Simulation summary

beta-calcium nitride by HSE06 with spin–orbit coupling → undoped Seebeck coefficient at 900 K -762 μV/K
epsilon-Cu3Sb in Pmmn, neutral Sb vacancy, Sb-rich by r2SCAN → E_f -0.39 eV
AgBaN in #12 by r2SCAN+rVV10 → elastic constant C11 85.6 GPa, elastic constant C12 46.0 GPa, elastic constant C13 30.9 GPa, elastic constant C22 72.9 GPa, elastic constant C23 32.1 GPa, elastic constant C33 50.2 GPa
Pt2AgIn in P4/mmm by r2SCAN → V_zz(Pt) -15.6 ×10²¹ V/m², quadrupole asymmetry parameter for platinum 0.82
AgZnVO4 in I-4, Mo on V's site, in equilibrium with the phases into which the crystal would decompose by r2SCAN with HSE06 band edges (remark: further charges may be stable) → E_form at the VBM (q = +1) -1.07 eV, E_form at the VBM (q = 0) 1.75 eV
SrBa3Si2O8 in #164, electrons by HSE06 with spin–orbit coupling → thermoelectric power (TEP) at 300 K with doping of 1e+18 per cubic centimetre -381 μV/K, thermoelectric power (TEP) at 300 K with doping of 1e+19 per cubic centimetre -192 μV/K, thermoelectric power (TEP) at 300 K with doping of 1e+20 per cubic centimetre -96 μV/K, thermoelectric power (TEP) at 300 K with doping of 1e+21 per cubic centimetre -65 μV/K
AuYO3 in #11 by r2SCAN → V_zz(Au) -17.5 ×10²¹ V/m², quadrupole asymmetry parameter for gold 0.74, magnitude of e²qQ/h at the Au site 232 MHz, max. NQR freq. (Au) 126 MHz
SrCoZnGe2 in I-4m2 by r2SCAN with spin–orbit coupling → Co orbital moment for magnetization along [1 −1 0] 0.088 μ_B
VCrSrO5 in #15 by r2SCAN with spin–orbit coupling → magnetocrystalline anisotropy energy per unit volume 0.032 MJ/m³, magnetocrystalline anisotropy (MCA) 0.020 meV per magnetic atom
Ir2NiV3 in #65 by r2SCAN → V_zz(Ir) 5.09 ×10²¹ V/m², quadrupole asymmetry parameter for iridium 0.28
PtMn2BiO8 in #65 by r2SCAN → Curie–Weiss temperature 268 K
BaLiAs in #187, Li antisite on the Ba site by DD-RSH-CAM (remark: further charges may be stable) → transition level ε(3+/1−) measured from the VBM 0.12 eV, transition level ε(3+/1−) measured down from the CBM 1.22 eV